compound  symmetry  method  unit-cell edge length a [Å]  c [Å]
rhombohedral CsNa2Bi  R-3m  r2SCAN  5.457  19.14